At the DFT-HSE06 level, Ru3CoNiAl5 (P4mm) (at 12 GPa) shows a computed band gap of 0.00 eV. At the DFT-r2SCAN level, Ge6SSe2Te3 (C2/m) (at 0.5 GPa) shows a computed smallest direct gap of 0.266 eV. At the mBEEF level, ordered InAs0.5Sb0.5 (Cm, monoclinic) (remark: doubtful: it includes the strain energy of another functional's geometry) shows an energy relative to the Pmc21 order of 9.936 meV/atom. At the DFT-HSE06 level, corundum-type In2S3 (uniaxial strain ε = +0.75% along [0001]) shows a mean electron mass of 0.11 electron masses.